Simulation summary

Task: estimate the r2SCAN result for a Zn atom (bonded to 3 O; to 4 O without the defect; 2.47 Å from the defect) at an O vacancy (charge 0; the missing O was bonded to 2 In and 1 Zn; nearest metals In at 2.1 Å, In at 2.2 Å, Zn at 2.5 Å, Zn at 2.8 Å and Zn at 3.6 Å) in a-InGaZnO₄ at a low density of 4.75 g/cm³ (remark: not checked against measurements; a learned potential made the glass; with the core hole its sign may differ).
Answer: initial-state zinc 1s core-electron binding energy minus its mean value in the film without defects 0.81 eV and initial-state Zn 1s core-level shift (CLS) from the same atom's binding energy in the pristine structure 0.70 eV